orthorhombic GeSi$_6$C (Pmm2, #25) was studied in GFN1-xTB (tight binding), where its mean density of states in a window of roughly ±0.4 eV centred on E$_F$ equals 0.103 states/eV per atom.